Calculated properties

formula	symmetry	case	method	remark	result
ordered In0.625Al0.375P0.875As0.125	Cm	(001) plane strained biaxially by -3%	PET-OMAD-S (machine-learned potential)	-	mean atomic volume 23.1 Å³/atom
Zr2AgIn intermetallic	P4mm	-	LDA	-	near-Fermi-level density of states (DOS, window half-width ≈ 0.2 eV) 0.836 states/eV per atom; avg. Fermi velocity vF 3.436 10⁵ m/s
InGaAl2O6	R3	at 6 GPa	HSE06@PBE	-	calculated smallest valence-to-conduction band gap at the same k-point 5.076 eV
zinc nitride (Zn2N)	R-3m	-	PBE+D3(BJ)	without LO-TO splitting	highest phonon wavenumber at q = 0 (without LO–TO splitting) 331 cm⁻¹
NbWS3Se	P3m1	uniaxially strained by -2% along [11-20]	PBE	-	near-Fermi-level density of states (DOS, window half-width ≈ 0.2 eV) 0.437 states/eV per atom
scandium lanthanum aluminum oxide (ScLaAl2O6)	P-3m1	-	PBEsol	-	mean atomic volume 11.8 Å³/atom
LiIrAl2 intermetallic	Fm-3m	-	r2SCAN+SOC	-	near-Fermi-level density of states (DOS, window half-width ≈ 0.2 eV) 0.375 states/eV per atom; avg. Fermi velocity vF 7.506 10⁵ m/s
In2NAs	P3m1	-	PBEsol	-	near-Fermi-level density of states (DOS, window half-width ≈ 0.2 eV) 0.195 states/eV per atom
ordered Rb0.5K0.5CaF3	Fm-3m	uniaxially strained by +3% along [001]	PBE	-	calculated smallest valence-to-conduction band gap at the same k-point 6.158 eV
SnGe3Si2N8	Pm	-1.6% biaxial strain in the (001) plane	HSE06@PBE	-	calculated E_gap 3.58 eV
YSc2In2N5	R3m	-	PBE	without LO-TO splitting	highest phonon wavenumber at q = 0 (without LO–TO splitting) 586 cm⁻¹
niobium titanium silicide (NbTiSi4)	F222	under 2.5 GPa	RPBE	-	near-Fermi-level density of states (DOS, window half-width ≈ 0.2 eV) 0.257 states/eV per atom